At the LAK ΔSCF on r²SCAN geometries level, an O atom (bonded to 3 Hf at 2.03 to 2.23 Å; 2.6 Å from the defect's centre; 4.5 Å into the amorphous HfO2 from the electrode's outer plane) at an O vacancy (4.2 Å into the amorphous HfO2 from the electrode's outer plane) in a stack of TiN(001)–amorphous HfO2–TiN(001) junction with O added at an areal density of 5.2 nm⁻² (remark: atoms' shifts narrowly missed their lab check; one small model of the interface; the stack has a lower, rebuilt form; includes a wider rearrangement of the stack; atoms move off their sites; the defect has rebonded away from its first site; the oxide's binding energies are probably too high) shows an O 1s BE (vs. EF, calibrated to one measured line) of 530.56 eV.

According to r²SCAN ΔSCF on r²SCAN+rVV10 geometries, an O atom (in a molecule with no bond to the surface; bonded to H and C; donating an H bond to O) of intact adsorbed HCOOH on (101)-oriented α-cristobalite SiO2 with a single-silanol surface concentration of 4.9 × 10¹⁴ cm⁻² (θ = 0.61 nm⁻²) (remark: its lab check passed, but had no case like this) has a binding energy Eb of the oxygen 1s level with respect to the vacuum level of the surface without adsorbates (calibrated to one measured line) of 539.94 eV, an O 1s chemical shift referenced to the substrate's own O 1s line of 1.97 eV, an initial-state contribution to the O 1s core-level shift relative to the substrate peak of 1.42 eV and an O 1s XPS shift due to final-state effects, measured from the substrate's own peak of 0.55 eV.

At the PBEsol ΔSCF on r²SCAN+rVV10 geometries level, a surface O atom (bonded to 3 Al, and to Al of the adsorbate; level with the adsorbate-free surface's top heavy atom; one of 3 alike) beside reacted AlEt3 (split into C2H5Al (on O) and 2 × C2H5 (on Al)) on bare (0001) surface of α-Al2O3 (θ = 0.73 nm⁻²) (remark: its lab check passed, but had no case like this; other products may be lower) shows a binding energy Eb of the oxygen 1s level with respect to the vacuum level of the surface without adsorbates (calibrated to one measured line) of 536.12 eV and an O 1s chemical shift referenced to the substrate's own O 1s line of 0.66 eV.

According to r²SCAN ΔSCF, an O atom (bonded to 3 Al at 1.76 to 1.89 Å; 3.7 Å into the amorphous Al2O3 from the electrode's outer plane) in a stack of amorphous Al2O3 sandwiched between two Ru(0001) electrodes (remark: atoms' shifts narrowly missed their lab check; one small model of the interface; the stack has a lower, rebuilt form; the oxide's binding energies are probably too high) has an O 1s BE (vs. EF, calibrated to one measured line) of 531.76 eV.

At the r²SCAN ΔSCF on r²SCAN+rVV10 geometries level, a surface O atom (bonded to H and In; accepting an H bond from O; 0.1 Å above the adsorbate-free surface's top heavy atom) beside intact adsorbed pyridine on amorphous InGaZnO4 with 6.9 OH per nm² (coverage 0.86 per nm²) (remark: its lab check passed, but had no case like this; one small patch, and a learned potential made the glass; the surface is metastable, as it has a lower form; a bond of the surface opens) shows a binding energy Eb of the oxygen 1s level with respect to the vacuum level of the surface without adsorbates (calibrated to one measured line) of 535.90 eV, an O 1s chemical shift referenced to the substrate's own O 1s line of 1.36 eV, an initial-state contribution to the O 1s core-level shift relative to the substrate peak of 0.04 eV and an O 1s XPS shift due to final-state effects, measured from the substrate's own peak of 1.32 eV.

According to PBEsol ΔSCF on r²SCAN+rVV10 geometries, an O atom (in O2; bonded to O, and to 2 Cu of the surface) of reacted O3 (split into O2 (on Cu) and O (on Cu)) on Cu(111) (clean surface) (θ = 1.14 nm⁻²) (remark: other products may be lower) has an O 1s BE (vs. EF, one-point calibration to experiment) of 530.71 eV.

According to r²SCAN ΔSCF on r²SCAN+rVV10 geometries, an O atom (in CO; bonded to C) of the adsorbed product of the step Ru(dmbd)(CO)3 → Ru(dmbd)(CO)2* + CO* (dmbd = 2,3-dimethylbutadiene) on clean TiN(100) slab (θ = 0.86 nm⁻²) (remark: its lab check passed, but had no case like this; the product may have lower forms) has an O 1s BE (vs. EF, one-point calibration to experiment) of 533.01 eV.

At the r²SCAN ΔSCF on r²SCAN+rVV10 geometries level, an O atom (in CO; bonded to C, and to W of the surface) of the adsorbed product of the step Ru(dmbd)(CO)3 → Ru(dmbd)(CO)2* + CO* (dmbd = 2,3-dimethylbutadiene) on W(110) (clean surface) (θ = 0.88 nm⁻²) (remark: its lab check passed, but had no case like this; the product may have lower forms) shows an O 1s BE (vs. EF, one-point calibration to experiment) of 531.07 eV.